{"formula": "NdMnNi3B", "sg": "P6/mmm", "xc": "r2SCAN", "E_f [eV per atom]": -0.40}